First-principles data

With r²SCAN, we obtain for an O atom (bonded to 2 In, 1 Ga and 1 Zn; to 2 In and 1 Ga without the defect; 3.84 Å from the defect) at an O vacancy (charge 0; the missing O was bonded to 1 In, 1 Ga and 2 Zn; nearest metals Ga at 1.7 Å, Zn at 2.0 Å, In at 2.4 Å, Zn at 2.5 Å and Ga at 3.2 Å) in In-Ga-Zn oxide (amorphous, 3:2:1 metal atomic ratio) (remark: not checked against measurements; a learned potential made the glass; with the core hole its sign may differ) an initial-state O 1s core-level shift (CLS) from the mean O binding energy in the defect-free film of 0.25 eV and an initial-state oxygen 1s core-electron binding energy minus that of the same atom without the defect of 0.31 eV.
With r²SCAN, we obtain for an O atom (bonded to 1 In, 1 Ga and 2 Zn; 3.17 Å from the defect) at an O vacancy (charge 0; the missing O was bonded to 2 In and 2 Zn; nearest metals Zn at 1.6 Å, Zn at 1.7 Å, In at 2.0 Å, In at 2.3 Å and Ga at 3.3 Å) in In-Ga-Zn oxide (amorphous, 5:1:3 metal atomic ratio) (remark: not checked against measurements; a learned potential made the glass; the structure isn't a minimum in HSE06; with the core hole its sign may differ) an initial-state O 1s core-level shift (CLS) from the mean O binding energy in the defect-free film of 0.77 eV and an initial-state oxygen 1s core-electron binding energy minus that of the same atom without the defect of -0.06 eV.
Calculations on an O atom (bonded to 1 Ga and 2 Zn; 2.86 Å from the defect) at an O vacancy holding one H (charge -1; as H on metal; the missing O was bonded to 1 In and 2 Ga; nearest metals Ga at 1.9 Å, Ga at 1.9 Å, Zn at 3.0 Å, Ga at 3.1 Å and Ga at 3.2 Å) in In-Ga-Zn oxide (amorphous, 1:2:1 metal atomic ratio) with r²SCAN (remark: not checked against measurements; a learned potential made the glass; it may ionize in a larger cell; metals trap two of the electrons, and in HSE06 such forms are almost never as stable as charge +1; includes a lasting rearrangement of the glass; without the cell's charged background, about 0.2 eV higher per unit of positive charge; with the core hole its sign may differ) yield an initial-state O 1s core-level shift (CLS) from the mean O binding energy in the defect-free film of -0.31 eV and an initial-state oxygen 1s core-electron binding energy minus that of the same atom without the defect of 0.14 eV.
With r²SCAN, we obtain for an O atom (bonded to 3 Ga; 3.65 Å from the defect) at an O vacancy (charge +2; the missing O was bonded to 2 Ga and 1 Zn; nearest metals Ga at 2.0 Å, Ga at 2.4 Å, Zn at 2.7 Å, Ga at 3.5 Å and Ga at 3.7 Å) in a-GaZnO (Ga:Zn = 1:1) (remark: not checked against measurements; a learned potential made the glass; without the cell's charged background, about 0.2 eV higher per unit of positive charge; with the core hole its sign may differ) an initial-state O 1s core-level shift (CLS) from the mean O binding energy in the defect-free film of 0.16 eV and an initial-state oxygen 1s core-electron binding energy minus that of the same atom without the defect of 0.10 eV.
With r²SCAN, we obtain for an O atom (bonded to 2 In and 1 Ga; 3.84 Å from the defect) at interstitial H (charge -1; as a hydroxyl; nearest metals Ga at 2.5 Å, In at 2.7 Å, Ga at 3.1 Å, In at 3.2 Å and Ga at 3.2 Å) in amorphous In-Ga oxide (In:Ga = 1:2) (remark: not checked against measurements; a learned potential made the glass; the structure isn't a minimum in HSE06; metals trap two of the electrons, and in HSE06 such forms are almost never as stable as charge +1; includes a lasting rearrangement of the glass; without the cell's charged background, about 0.2 eV higher per unit of positive charge; with the core hole its sign may differ) an initial-state O 1s core-level shift (CLS) from the mean O binding energy in the defect-free film of -0.20 eV and an initial-state oxygen 1s core-electron binding energy minus that of the same atom without the defect of -0.01 eV.
With r²SCAN, we obtain for an O atom (bonded to 3 In and 1 Zn; 3.41 Å from the defect) at an O vacancy with one H 2.2 Å away (charge -1; as H on metal; the missing O was bonded to 2 In and 1 Zn; the metals nearest to the vacant site are In at 1.6 Å, In at 1.8 Å, Zn at 2.3 Å, In at 3.2 Å and In at 3.3 Å) in amorphous In-Zn oxide (In:Zn = 1:1) (remark: not checked against measurements; a learned potential made the glass; the structure isn't a minimum in HSE06; it may ionize in a larger cell; metals trap two of the electrons, and in HSE06 such forms are almost never as stable as charge +1; without the cell's charged background, about 0.2 eV higher per unit of positive charge; with the core hole its sign may differ) an initial-state O 1s core-level shift (CLS) from the mean O binding energy in the defect-free film of -0.06 eV and an initial-state oxygen 1s core-electron binding energy minus that of the same atom without the defect of -0.02 eV.
With r²SCAN, we obtain for an O atom (bonded to 3 Ga; 3.00 Å from the defect) at an O vacancy (charge 0; the missing O was bonded to 2 Ga and 1 Zn; nearest metals Ga at 1.4 Å, Ga at 1.6 Å, Zn at 2.4 Å, Ga at 3.1 Å and Ga at 3.3 Å) in a-GaZnO (Ga:Zn = 2:1) (remark: not checked against measurements; a learned potential made the glass; with the core hole its sign may differ) an initial-state O 1s core-level shift (CLS) from the mean O binding energy in the defect-free film of 0.34 eV and an initial-state oxygen 1s core-electron binding energy minus that of the same atom without the defect of -0.16 eV.
Calculations on an O atom (bonded to 2 In and 2 Zn; 2.92 Å from the defect) at an O vacancy holding one H (charge +1; as H on metal; the missing O was bonded to 1 In and 3 Zn; nearest metals Zn at 1.7 Å, In at 1.9 Å, Zn at 2.2 Å, Zn at 2.7 Å and In at 3.3 Å) in amorphous In-Zn oxide (In:Zn = 1:2) with r²SCAN (remark: not checked against measurements; a learned potential made the glass; without the cell's charged background, about 0.2 eV higher per unit of positive charge; with the core hole its sign may differ) yield an initial-state O 1s core-level shift (CLS) from the mean O binding energy in the defect-free film of -0.03 eV and an initial-state oxygen 1s core-electron binding energy minus that of the same atom without the defect of 0.06 eV.
With r²SCAN, we obtain for an O atom (bonded to 1 In, 1 Ga and 1 Zn; 2.02 Å from the defect) at interstitial H (charge +1; as a hydroxyl; nearest metals Ga at 2.4 Å, Zn at 2.5 Å, In at 2.6 Å, In at 3.1 Å and Zn at 3.1 Å) in InGaZnO<sub>4</sub> quenched into the amorphous state at 3 K ps⁻¹ (remark: not checked against measurements; a learned potential made the glass; without the cell's charged background, about 0.2 eV higher per unit of positive charge; with the core hole its sign may differ) an initial-state O 1s core-level shift (CLS) from the mean O binding energy in the defect-free film of 0.30 eV and an initial-state oxygen 1s core-electron binding energy minus that of the same atom without the defect of 0.39 eV.
With r²SCAN, we obtain for an O atom (bonded to 2 In and 1 Ga; to 1 In and 2 Ga without the defect; 3.15 Å from the defect) at an O vacancy (charge 0; the missing O was bonded to 1 In and 2 Zn; nearest metals Zn at 1.9 Å, Zn at 2.0 Å, Ga at 2.7 Å, In at 2.7 Å and Zn at 3.5 Å) in amorphous In-Ga-Zn oxide (In:Ga:Zn = 1:1:2) (remark: not checked against measurements; a learned potential made the glass; with the core hole its sign may differ) an initial-state O 1s core-level shift (CLS) from the mean O binding energy in the defect-free film of -0.07 eV and an initial-state oxygen 1s core-electron binding energy minus that of the same atom without the defect of -0.52 eV.
Calculations on an O atom (bonded to 1 In, 1 Ga and 2 Zn; 2.82 Å from the defect) at an O vacancy holding two H (charge 0; as two H on metals; the missing O was bonded to 2 In and 1 Ga; nearest metals In at 1.8 Å, Ga at 2.0 Å, In at 2.9 Å, Zn at 3.1 Å and In at 3.3 Å) in In-Ga-Zn oxide (amorphous, 3:1:1 metal atomic ratio) with r²SCAN (remark: not checked against measurements; a learned potential made the glass; includes a lasting rearrangement of the glass; with the core hole its sign may differ) yield an initial-state O 1s core-level shift (CLS) from the mean O binding energy in the defect-free film of 0.47 eV and an initial-state oxygen 1s core-electron binding energy minus that of the same atom without the defect of 0.27 eV.
With r²SCAN, we obtain for an O atom (bonded to 1 In and 3 Zn; 3.58 Å from the defect) at an O vacancy with one H 3.4 Å away (charge -1; as H on metal; the missing O was bonded to 3 In and 1 Zn; the metals nearest to the vacant site are In at 1.7 Å, Zn at 2.0 Å, Zn at 2.2 Å, Zn at 2.7 Å and Zn at 3.0 Å) in a-InZnO (In:Zn = 1:3) (remark: not checked against measurements; a learned potential made the glass; it may ionize in a larger cell; metals trap two of the electrons, and in HSE06 such forms are almost never as stable as charge +1; without the cell's charged background, about 0.2 eV higher per unit of positive charge; with the core hole its sign may differ) an initial-state O 1s core-level shift (CLS) from the mean O binding energy in the defect-free film of -0.12 eV and an initial-state oxygen 1s core-electron binding energy minus that of the same atom without the defect of -0.11 eV.